Computed values

When ZB AlN containing 8.33% yttrium (cation basis) (stress-free, one quasi-random Al44Y4N48 cell) is calculated with r2SCAN+rVV10, the mean Bader charge of Al is 2.49 e, the mean Bader charge of Y is 1.95 e and the mean Bader charge of N is -2.44 e.

When Zn+Ti co-substituted AlN in the zinc blende structure (cation site fractions: Zn 25%, Ti 25%) (stress-free, one quasi-random Al24Zn12Ti12N48 cell) is calculated with r2SCAN+rVV10, the mean Bader charge of Al is 2.49 e, the mean Bader charge of Ti is 2.02 e, the mean Bader charge of Zn is 1.09 e and the mean Bader charge of N is -2.02 e.

When wurtzite AlN with Lu on 8.33% of the cation sites ((0001) film at -1% biaxial strain, one quasi-random Al44Lu4N48 cell) is calculated with r2SCAN+rVV10, the mean Bader charge of Al is 2.50 e, the mean Bader charge of Lu is 1.92 e and the mean Bader charge of N is -2.45 e.

When Al-Nb co-doped m-HfO2 (P21/c), 6.25 cat% Al and 6.25 cat% Nb (clamped to the polar phase's (001) plane at -2% biaxial strain, in its own lowest orientation, one quasi-random Hf28Al2Nb2O64 cell) is calculated with r2SCAN+rVV10, the mean Bader charge of Al is 2.60 e, the mean Bader charge of Hf is 2.71 e, the mean Bader charge of Nb is 2.89 e and the mean Bader charge of O is -1.36 e.

When the polar Pca2₁ phase of Hf0.5Zr0.5O2 with 12.5 cat.% Al and 12.5 cat.% Nb (stress-free, one quasi-random Hf12Zr12Al4Nb4O64 cell) is calculated with r2SCAN+rVV10, the mean Bader charge of Al is 2.60 e, the mean Bader charge of Hf is 2.73 e, the mean Bader charge of Zr is 2.69 e, the mean Bader charge of Nb is 2.87 e and the mean Bader charge of O is -1.36 e.

When wurtzite-type AlN with lanthanum substituted on 8.33% of the cation sites (stress-free, one quasi-random Al44La4N48 cell) is calculated with r2SCAN+rVV10, the mean Bader charge of Al is 2.49 e, the mean Bader charge of La is 1.81 e and the mean Bader charge of N is -2.44 e.

We ran r2SCAN+rVV10 on wurtzite-type Al0.75Sc0.25N with boron substituted on 8.33% of the cation sites ((0001) film at -3% biaxial strain, one quasi-random Al32Sc12B4N48 cell) and found that its mean Bader charge of Al is 2.50 e, its mean Bader charge of B is 2.26 e, its mean Bader charge of Sc is 1.87 e and its mean Bader charge of N is -2.32 e.

When h-BN-like AlN with 25% B substitution on the cation sublattice, layers constrained to be planar (stress-free, one quasi-random Al36B12N48 cell) is calculated with r2SCAN+rVV10, the mean Bader charge of Al is 2.51 e, the mean Bader charge of B is 2.26 e and the mean Bader charge of N is -2.45 e.

We ran r2SCAN+rVV10 on rock salt AlN with Mg on 25% of the cation sites and Hf on 25% of the cation sites (stress-free, one quasi-random Al24Mg12Hf12N48 cell) and found that its mean Bader charge of Al is 2.52 e, its mean Bader charge of Hf is 2.39 e, its mean Bader charge of Mg is 1.71 e and its mean Bader charge of N is -2.29 e.

When wurtzite-type Al0.83Sc0.17N with gadolinium substituted on 8.33% of the cation sites (stress-free, one quasi-random Al36Sc8Gd4N48 cell) is calculated with r2SCAN+rVV10, the mean Bader charge of Al is 2.49 e, the mean Bader charge of Gd is 1.85 e, the mean Bader charge of Sc is 1.88 e and the mean Bader charge of N is -2.34 e.

When w-AlN:(Ca,O) with Ca substituting 8.33% of cations and O substituting 8.33% of anions (stress-free, one quasi-random Al44Ca4N44O4 cell) is calculated with r2SCAN+rVV10, the mean Bader charge of Al is 2.50 e, the mean Bader charge of Ca is 1.45 e, the mean Bader charge of N is -2.47 e and the mean Bader charge of O is -1.73 e.

We ran r2SCAN+rVV10 on wurtzite-type AlN with boron substituted on 4.17% of the cation sites ((0001) film at +1% biaxial strain, one quasi-random Al46B2N48 cell) and found that its mean Bader charge of Al is 2.50 e, its mean Bader charge of B is 2.18 e and its mean Bader charge of N is -2.49 e.

We ran r2SCAN+rVV10 on rock-salt AlN doped with 20.8 at.% Sc (cation basis) (stress-free, one quasi-random Al38Sc10N48 cell) and found that its mean Bader charge of Al is 2.53 e, its mean Bader charge of Sc is 1.89 e and its mean Bader charge of N is -2.40 e.

We ran r2SCAN+rVV10 on (Zn, Mo)-codoped w-AlN with Zn on 6.25% and Mo on 2.08% of cation sites (stress-free, one quasi-random Al44Zn3MoN48 cell) and found that its mean Bader charge of Al is 2.50 e, its mean Bader charge of Zn is 1.10 e, its mean Bader charge of Mo is 2.28 e and its mean Bader charge of N is -2.41 e.

We ran r2SCAN+rVV10 on wurtzite-type AlN with scandium substituted on 50% of the cation sites ((0001) film at -2% biaxial strain, one quasi-random Al24Sc24N48 cell) and found that its mean Bader charge of Al is 2.49 e, its mean Bader charge of Sc is 1.88 e and its mean Bader charge of N is -2.18 e.

We ran r2SCAN+rVV10 on Al-doped orthorhombic Pbcn HfO2 with 6.25% of cation sites doped and charge-compensating O vacancies on 1.56% of O sites (clamped to the polar phase's (111) plane at +1% biaxial strain, in its own lowest orientation, one quasi-random Hf30Al2O63 cell) and found that its mean Bader charge of Al is 2.59 e, its mean Bader charge of Hf is 2.73 e and its mean Bader charge of O is -1.38 e.

When orthorhombic Pca2_1 HfO2 with Al and Ce on 12.5% and 6.25% of the cation sites and compensating V_O on 3.12% of the O sites (stress-free, one quasi-random Hf26Al4Ce2O62 cell) is calculated with r2SCAN+rVV10, the mean Bader charge of Al is 2.59 e, the mean Bader charge of Hf is 2.72 e, the mean Bader charge of Ce is 2.39 e and the mean Bader charge of O is -1.39 e.

When (Li, Si)-codoped w-AlN with Li on 4.17% and Si on 8.33% of cation sites (stress-free, one quasi-random Al42Si4Li2N48 cell) is calculated with r2SCAN+rVV10, the mean Bader charge of Al is 2.50 e, the mean Bader charge of Si is 3.16 e, the mean Bader charge of Li is 0.87 e and the mean Bader charge of N is -2.49 e.

When wurtzite AlN with In on 33.3% of the cation sites ((0001) film at +3% biaxial strain, one quasi-random Al32In16N48 cell) is calculated with r2SCAN+rVV10, the mean Bader charge of Al is 2.49 e, the mean Bader charge of In is 1.55 e and the mean Bader charge of N is -2.17 e.

When rock salt Al0.67Sc0.33N with In on 12.5% of the cation sites (stress-free, one quasi-random Al26Sc16In6N48 cell) is calculated with r2SCAN+rVV10, the mean Bader charge of Al is 2.52 e, the mean Bader charge of Sc is 1.90 e, the mean Bader charge of In is 1.66 e and the mean Bader charge of N is -2.21 e.

When layered hexagonal AlN co-doped with 33.3 cat% Ca and 16.7 cat% Ta, held flat (stress-free, one quasi-random Al24Ca16Ta8N48 cell) is calculated with r2SCAN+rVV10, the mean Bader charge of Al is 2.48 e, the mean Bader charge of Ta is 2.51 e, the mean Bader charge of Ca is 1.42 e and the mean Bader charge of N is -2.13 e.

We ran r2SCAN+rVV10 on wurtzite-type Al0.75Sc0.25N with yttrium substituted on 8.33% of the cation sites ((0001) film at +1% biaxial strain, one quasi-random Al32Sc12Y4N48 cell) and found that its mean Bader charge of Al is 2.49 e, its mean Bader charge of Y is 1.97 e, its mean Bader charge of Sc is 1.89 e and its mean Bader charge of N is -2.30 e.

When Mg-doped rocksalt Al0.75Sc0.25N with 12.5% cation substitution and charge-compensating vacancies on 4.17% of the nitrogen sites (stress-free, one quasi-random Al30Sc12Mg6N46 cell) is calculated with r2SCAN+rVV10, the mean Bader charge of Al is 2.52 e, the mean Bader charge of Sc is 1.88 e, the mean Bader charge of Mg is 1.70 e and the mean Bader charge of N is -2.35 e.

We ran r2SCAN+rVV10 on Hf0.5Zr0.5O2 (polar orthorhombic Pca2₁) doped with Al on 6.25% of the cation sublattice and charge-balanced by vacancies on 1.56% of O sites (clamped to the polar phase's (111) plane at -1% biaxial strain, in its own lowest orientation, one quasi-random Hf15Zr15Al2O63 cell) and found that its mean Bader charge of Al is 2.59 e, its mean Bader charge of Hf is 2.73 e, its mean Bader charge of Zr is 2.69 e and its mean Bader charge of O is -1.37 e.